- monoclinic hafnium oxide (No. 14), Ca_Hf–Si_Hf pair, charge -1, spin 1/2, about C1 symmetry, nucleus: Hf with 7 O at 2.05 to 2.23 Å, 3.1 Å from the atom with the most spin: HSE06 hybrid DFT (remark: this charge is never the stable one) Voronoi spin population of the atom -0.005 electrons, d contribution to the site's PAW-sphere spin magnetisation -0.004 electrons